Computed values

Compound, Symmetry, Method, Atomic volume [Å³/atom]
Cu2InScO4, P2/m, PW91, 13.8